| Crystal | Symmetry | Method | Enthalpy of formation [eV/atom] | observed |
|---|---|---|---|---|
| IrOs2O6 | P42/mnm | r²SCAN | -1.0 | - |
| ZnAlPO | P1, #1 | r2SCAN+rVV10 | -1.5 | - |
| NiCrO3 | R3c, #161 | r2SCAN+U | -1.7 | - |
| Ca6Ti5VN12 | Pmm2, #25 | r²SCAN | -1.6 | - |
| tellurium dioxide | Pbcn, #60 | r²SCAN | -1.0 | TeO2 (P41212): formation enthalpy = -325.5 kJ/mol (298 K) |
| ZnPtS2 | P-4m2, #115 | r2SCAN+rVV10 | -0.7 | - |
| Ba2Sc2Te5 | Cmc21 | r²SCAN | -1.7 | - |
| Sc4Se5 | C2/c, #15 | r2SCAN+rVV10 | -2.0 | - |
| V3ZnN | Cmcm, #63 | r²SCAN | -0.6 | - |
| Li2BeGeO4 | Pc | r2SCAN+rVV10 | -2.4 | - |
| alpha-AgCuPO4 | - | r2SCAN+rVV10 | -1.5 | - |
| Ti8OsCu2Te | P-1, #2 | HSE06+D3 | -0.3 | - |